Simulation summary

thermal atomic layer deposition of Ru on Ru(0001) using Ru(hfac)2(CO)2 followed by NH3, doses: 10 Pa for 2 s then 100 Pa for 10 s, with 5 s purges, hfac: hexafluoroacetylacetonate by a mean-field microkinetic model on rev-vdW-DF2 (worse than guessing on published processes) (remark: this model missed its lab check; the model has no sink for the precursor's carbon, so any that stays limits growth; self-limited growth) → net per-cycle Ru growth at 400 °C 0.36 atoms/nm²